Calculated properties

At the r²SCAN level, Mg3Cd3SeSTe4 (Cm) shows an average volume per atom of 31.2 A^3/atom.

According to HSEsol, ZrNiGe (P4/nmm) has a calculated bandgap of 0.00 eV.